DFT results

formula; space group; system; functional; theoretical E_gap [eV]
NiYCl; R-3m; -; HSE06; 0.0
InTlNa2S4; P2/m; -; HSE06; 1.5
Mg6B14O26(SO4); F23; -; HSE06; 6.6
ZnCdGe2As4; I-4; -; HSE06; 0.7
In4IrCa; Pmma; -; r2SCAN; 0.0
Nb4CuLa8Li3O24; P-1; -; HSE06; 2.3
Mg2CdSe3; Cc; -; HSE06; 2.9
KS9; C2; -; HSE06; 2.5
NaBiTe2; C2/c; -; HSE06 with spin-orbit coupling; 0.3
AuSb16F47; P1; -; HSE06; 3.5
Mo6CuCa17O35F; P1; -; HSE06; 2.0
Ca2SrGeS4; Cm; start: r²SCAN; GW (G0W0@r²SCAN); 2.3